Calculated properties

Task: estimate the r²SCAN result for Zr solute at the (10-13)[1-210] symmetrical tilt grain boundary in hcp Ru (substituting for Ru 3.6 Å from the boundary plane, one solute atom per 0.67 nm²) (remark: this method missed its lab check).
Answer: segregation energy from substitutional solution in bulk ruthenium (negative when the solute is bound) -0.02 eV